We ran HSE06 + spin-orbit coupling on hole carriers in HgGeSe (space group P3m1) and found that its Seebeck coefficient (1e+18 cm⁻³ doping, 600 K) is -24 μV/K, its Seebeck coefficient (1e+19 cm⁻³ doping, 600 K) is 151 μV/K, its Seebeck coefficient (1e+20 cm⁻³ doping, 600 K) is 148 μV/K and its Seebeck coefficient (1e+21 cm⁻³ doping, 600 K) is 38 μV/K.
We ran r2SCAN + spin-orbit coupling on holes in Ba2SrTe3 (space group P-3m1) and found that its Seebeck coefficient (1e+18 cm⁻³ doping, 600 K) is 569 μV/K, its Seebeck coefficient (1e+19 cm⁻³ doping, 600 K) is 372 μV/K, its Seebeck coefficient (1e+20 cm⁻³ doping, 600 K) is 186 μV/K and its Seebeck coefficient (1e+21 cm⁻³ doping, 600 K) is 61 μV/K.
We ran r2SCAN + spin-orbit coupling on electrons in Na2PdF4 (space group P21/c) (remark: The undoped crystal's own electrons and holes change the coefficient by 10 μV/K or more up to 10¹⁸ per cm³ at 900 K, and the second set's often at heavier doping and lower temperature too. Those values hang on the gap, and on giving electrons and holes the same relaxation time. r2SCAN usually makes a gap too narrow. HSE06 gives these bands a gap of 3.61 eV; The electrons are so heavy that they may hop rather than move in bands, which the calculation assumes) and found that its Seebeck coefficient (1e+18 cm⁻³ doping, 600 K) is -867 μV/K, its Seebeck coefficient (1e+19 cm⁻³ doping, 600 K) is -668 μV/K, its Seebeck coefficient (1e+20 cm⁻³ doping, 600 K) is -470 μV/K and its Seebeck coefficient (1e+21 cm⁻³ doping, 600 K) is -268 μV/K.
We ran r2SCAN + spin-orbit coupling on mobile electrons in Sr(OH)Cl·4H₂O (space group P1̄) and found that its Seebeck coefficient (1e+18 cm⁻³ doping, 600 K) is -499 μV/K, its Seebeck coefficient (1e+19 cm⁻³ doping, 600 K) is -303 μV/K and its Seebeck coefficient (1e+20 cm⁻³ doping, 600 K) is -128 μV/K.
When hole carriers in BiSiTe₃ (space group P3̄1m) is calculated with r2SCAN + spin-orbit coupling (remark: The undoped crystal's own electrons and holes change the coefficient by 10 μV/K or more up to 10¹⁹ per cm³ at 600 K and up to 10¹⁹ at 900 K, and the second set's often at heavier doping and lower temperature too. Those values, of which some even have their sign reversed, hang on the gap, and on giving electrons and holes the same relaxation time. r2SCAN usually makes a gap too narrow. HSE06 gives these bands a gap of 0.34 eV), the Seebeck coefficient (1e+18 cm⁻³ doping, 600 K) is 28 μV/K, the Seebeck coefficient (1e+19 cm⁻³ doping, 600 K) is 317 μV/K, the Seebeck coefficient (1e+20 cm⁻³ doping, 600 K) is 186 μV/K and the Seebeck coefficient (1e+21 cm⁻³ doping, 600 K) is 77 μV/K.
When mobile electrons in Mg₂ZnF₆ (space group Pnnm) is calculated with HSE06 + spin-orbit coupling, the Seebeck coefficient (1e+18 cm⁻³ doping, 600 K) is -506 μV/K, the Seebeck coefficient (1e+19 cm⁻³ doping, 600 K) is -310 μV/K and the Seebeck coefficient (1e+20 cm⁻³ doping, 600 K) is -133 μV/K.
When hole carriers in LiAlB₁₄ (space group Imma) is calculated with r2SCAN + spin-orbit coupling, the Seebeck coefficient (1e+18 cm⁻³ doping, 600 K) is 638 μV/K, the Seebeck coefficient (1e+19 cm⁻³ doping, 600 K) is 441 μV/K, the Seebeck coefficient (1e+20 cm⁻³ doping, 600 K) is 259 μV/K and the Seebeck coefficient (1e+21 cm⁻³ doping, 600 K) is 114 μV/K.
When electrons in Zr(SO4)2 (space group Pnma) is calculated with HSE06 + spin-orbit coupling, the Seebeck coefficient (1e+18 cm⁻³ doping, 600 K) is -731 μV/K, the Seebeck coefficient (1e+19 cm⁻³ doping, 600 K) is -533 μV/K, the Seebeck coefficient (1e+20 cm⁻³ doping, 600 K) is -335 μV/K and the Seebeck coefficient (1e+21 cm⁻³ doping, 600 K) is -139 μV/K.